Computed values

With DFT (LDA), we obtain for anatase TiO2:Sr (1 Sr replacing Ti, 1 O vacancy, 16-formula-unit cell) (lowest arrangement found, stress-free) (remark: the same calculation in r2SCAN+rVV10 missed its lab check; the rutile cell is partly reconstructed; the rutile cell can't hold a distortion that may lower it; these methods wrongly put other TiO2 phases below rutile) an energy relative to the rutile phase of -41.7 meV per formula unit.

With RPBE//r²SCAN+rVV10, we obtain for the reaction O-H* + O-Si(SiCl3)Cl2* → (O)2Si(SiCl3)Cl* + HCl (later ligand exchange; following O-H* + Si2Cl6 → O-Si(SiCl3)Cl2* + HCl; the grafted Si is bonded to one O of the surface; SiCl3 = trichlorosilyl) on amorphous SiO2 with 4.1×10¹⁴ OH/cm² (1.45 nm² cell) (remark: not checked against measurements; may be largely strain; one patch of a glass that a learned potential made) a reaction energy (to the separated products) of 0.34 eV, a reaction energy (to the adsorbed products, before desorption) of 0.32 eV and a desorption energy of the gaseous product of 0.03 eV.

With LDA on r²SCAN+rVV10 geometries, we obtain for the 180° domain wall on (21-30) in wurtzite AgI (an IDB* with a kink every 2½ cells, whose step moves those kinks, at +3% biaxial strain across the polar axis) (remark: not checked against measurements) a wall energy of 27.8 mJ/m² and a barrier for the whole wall to move one step of 27.7 mJ/m².

Calculations on the entrance-channel complex of the gas-phase MoO2I2 + AlH3 → MoH(O)2I + AlH2I exchange reaction (singlet) with ωB97X-D3(BJ) yield a Al-I distance (bond that the reaction forms) of 4.05 Å and a Al-I Mayer bond order (bond that the reaction forms) of 0.00.

Calculations on H adatom on a freestanding 2H-WS2 monolayer with dielectric-dependent range-separated hybrid r²SCAN (remark: the same atoms are lower as another defect; such values missed their lab check) yield a transition level above valence band (+1/0) of 1.52 eV, a transition level below conduction band (+1/0) of 1.41 eV and a transition level relative to the vacuum level (+1/0) of -4.91 eV.

Calculations on gaseous GaMe3(AsH3) (name: (arsine)trimethylgallium) with ωB97M-V without VV10//ωB97X-D3(BJ) (remark: not checked against measurements) yield a mean static electronic polarizability of 15.7 Å³.

With HSE06 (relaxed in HSE06) + transition-state theory with r²SCAN prefactors, we obtain for interstitial H in amorphous In-Ga-Zn oxide (In:Ga:Zn = 10:1:1) (mean over sites) (remark: a learned potential made the glass; not checked against measurements; in r2SCAN it would probably ionise first at some sites) a log10 of the lowest-barrier hop's rate per second (charge -1, H moves among the metals, at 100 °C) of 1.9, a log10 of the lowest-barrier hop's rate per second (charge -1, H moves among the metals, at 250 °C) of 5.1 and a log10 of the lowest-barrier hop's rate per second (charge -1, H moves among the metals, at 400 °C) of 6.9.

Calculations on the etch step (*Si)3Si• + FNO(g) → (*Si)3SiF + NO(g) (the dangling bond taking F from FNO) on Si(111) covered by 1 ML F (one per top Si atom) (1.15 nm² cell) with r²SCAN+rVV10 yield a zero-point correction to the reaction energy (from the separated reactants to the separated products) of 0.00 eV.

With transition-state theory on optB88-vdW//r²SCAN+rVV10, we obtain for the reaction HfCl4 → HfCl3* + Cl* at a full inhibitor layer of (dimethylamino)trimethylsilane (bound by SiMe3(NMe2) → SiC3H9* + C2H6N*; 1.3 per nm²) on bare C54 TiSi2(001) surface (1.57 nm² cell, gas at 10 Pa) (remark: not checked against measurements; from a constrained structure, not a true saddle; the inhibitors move aside, over an unknown barrier; the slab has a lower form; the top may be a constrained point on the way into the layer; with estimated vibrations) a log10 of the net rate per site in s⁻¹, ignoring competing reactions (150 °C) of 2.8, a log10 of the net rate per site in s⁻¹, ignoring competing reactions (250 °C) of 2.2 and a log10 of the net rate per site in s⁻¹, ignoring competing reactions (350 °C) of 1.8.

With HSE06 on r²SCAN+rVV10 geometries, we obtain for Pca2₁ ZrO2 with 6.25% Y on cation sites, compensated by vacancies on 1.56% of O sites ((001) film at +2% biaxial strain, one quasi-random Zr30Y2O63 cell, uniform polarization reversal through the tetragonal structure) (remark: not checked against measurements; the tetragonal structure is no minimum here, so the path may pass by others) a switching barrier of 34.0 meV per formula unit.

Calculations on a defect pair of In-site Hf and Zn-site Mg in IGZO [P2/m, #10] (Ga and Zn ordered in rows, charge +1, on the In site with 6 O at 2.17 to 2.23 Å, atom: Mg with 5 O at 1.96 to 2.14 Å, part of the defect) with HSE06 ΔSCF on r²SCAN geometries (remark: such values missed their lab check, which had only other elements; the frozen core may make Mg's shifts 10 to 20% too large) yield a core-level Mg 2p binding-energy shift (relative to Mg on Zn's site at charge 0) of 0.38 eV.

With HSE06 ΔSCF on r²SCAN+rVV10 geometries, we obtain for a C atom (bonded to 3 H and N; one of 6 alike) of intact adsorbed SiH(NMe2)3 on amorphous Al2O3 surface with F at an areal density of 7.2 atoms/nm² (coverage 0.90 per nm²) (remark: not checked against measurements; one small patch, and a learned potential made the glass; the surface is metastable, as it has a lower form) a core-level C 1s binding-energy shift (relative to C bonded to 3 H and N in gaseous SiH(NMe2)3) of 0.91 eV.

With ωB97M-V/SMD//B3LYP-D4, we obtain for the aqueous cleavage of the Si-N bond of Si(OH)2-NH in the ring Si(OH)2NH(SiH2NH)2 (a cluster model of silicon nitride) by F⁻ (3 further explicit waters, etchant at 1 mol/L, associative path) (remark: this method missed its lab check) an electronic energy of the product complex relative to the separated reactants of -76.8 kJ/mol.

With DFT (PBEsol), we obtain for tetragonal (P42/nmc) HfO2 with Cd on 6.25% of the cation sites and compensating vacancies on 3.12% of the O sites (stress-free, one quasi-random Hf30Cd2O62 cell) (remark: not checked against measurements; the tetragonal cell is distorted, and is tetragonal only on average) a shortest edge of the pseudocubic cell of 5.086 Å, a middle edge of the pseudocubic cell of 5.087 Å and a longest edge of the pseudocubic cell of 5.127 Å.

With rev-vdW-DF2, we obtain for CH3CH2O on Ni(111) a net Bader charge on the adsorbate of -0.49 e, a work function change on adsorption (one adsorbate per 0.85 nm²) of -0.79 eV and a highest harmonic wavenumber of the adsorbate of 3011 cm-1.

Calculations on the ligand transfer F* + HBr → Br* + HF, which hands Br to a top Ga atom (originally bonded to 3 F and 2 O) on fluorinated β-phase Ga2O3(010) with 11.6 F per square nanometre (1.37 nm² cell) with rev-vdW-DF2//r²SCAN+rVV10 (remark: r2SCAN+rVV10 missed its lab check on barriers; the barrier may be largely the molecule's release from another site; the surface is metastable, as it has a lower form) yield an activation barrier (from the adsorbed state) of 0.12 eV, a transition-state energy (relative to the separated reactants) of -0.48 eV, a reverse barrier (from the adsorbed products) of 0.95 eV and an overall barrier (largest rise from any state to a later one, desorption included) of 0.84 eV.